Q: What does HSE06 give for CaCd15O16 (space group Im-3m)?
A: The formation energy is -1.16 eV per atom.

Task: estimate the r2SCAN+rVV10 result for Zn5SeS4 (space group I-4).
Answer: bulk modulus 78 GPa

Task: estimate the r2SCAN result for the (001) facet of monoclinic CoSc2GeSi (space group C2/m).
Answer: work function 3.56 eV

Q: What does RPBE give for the (111) facet of cubic ZnPtGe (space group F-43m)?
A: The adsorption energy of whole O2 in RPBE is -0.55 eV.